Calculated properties

## ZrVC2 (P4/mmm), (001) biaxial strain, ε = -1.5%
PBE results
electronic DOS g(EF): 0.508 states/eV per atom
mean magnitude of the group velocity on the Fermi surface: 3.820 10⁵ m/s
strain-induced change in total energy: 9.333 meV per atom
direction-averaged in-plane stress σip (positive for tension): -9.025 GPa

## SnGe (P63mc)
r2SCAN+SOC results
electronic DOS g(EF): 0.011 states/eV per atom

## NbTa (Cmmm), using the NbW cell parameters
PW91 results
electronic DOS g(EF): 1.297 states/eV per atom
mean magnitude of the group velocity on the Fermi surface: 5.754 10⁵ m/s

## PtZnSb2 (P-3m1)
LDA results
electronic DOS g(EF): 0.399 states/eV per atom
mean magnitude of the group velocity on the Fermi surface: 6.178 10⁵ m/s

## AuHgSn8 (C222)
PBEsol results
remark: doubtful
electronic DOS g(EF): 0.334 states/eV per atom

## PtMoSe3Te (P3m1)
PBE+D3(BJ) results
electronic DOS g(EF): 0.443 states/eV per atom

## Mg3ScAg4 (Im-3m)
LDA results
electronic DOS g(EF): 0.640 states/eV per atom

## PtNiSi (P63/mmc)
PBEsol results
electronic DOS g(EF): 0.547 states/eV per atom

## 1T''-NbTe2, under an applied pressure of 1.5 GPa
LDA results
electronic DOS g(EF): 0.414 states/eV per atom

## SrGa2 (P6/mmm), using the CaGa2 cell parameters
PBEsol results
electronic DOS g(EF): 0.475 states/eV per atom
mean magnitude of the group velocity on the Fermi surface: 6.421 10⁵ m/s

## InGaNAs (P3m1), +1.2% uniaxial deformation along [1-100]
AM05 results
electronic DOS g(EF): 0.315 states/eV per atom
strain-induced change in total energy: 0.230 meV per atom
uniaxial stress (tension positive): 0.423 GPa

## CuGaTi2S6 (P4/mmm)
PBE results
remark: doubtful
electronic DOS g(EF): 0.444 states/eV per atom